Simulation summary

V_S + 2H defect close to the a-SiO2/1L-MoS2 interface, 1.5 Å inside the MoS2 monolayer, measured from interface 1 | r2SCAN+rVV10 (remark: one site in one model; not checked against measurements) | ΔE_pass vs. H2 molecules, Fermi level at the monolayer MoS2 midgap (exothermic < 0) -0.27 eV
non-crystalline In–Ga–Zn oxide with [In]:[Ga]:[Zn] = 3:1:2, O atom (bonded to 1 In, 1 Ga and 1 Zn; 2.72 Å from the defect) at an O vacancy with one H 3.3 Å away (charge -1; as H on metal; the missing O was bonded to 3 In and 1 Zn; the metals nearest to the vacant site are In at 1.7 Å, In at 2.1 Å, In at 2.5 Å, In at 2.7 Å and Zn at 3.7 Å) | r2SCAN (remark: such values missed their lab check; a learned potential made the glass; it may ionize in a larger cell; metals trap two of the electrons, and in HSE06 such forms are almost never as stable as charge +1) | electric quadrupole coupling constant C_Q of the O-17 nucleus 5.53 MHz | η (EFG) 0.72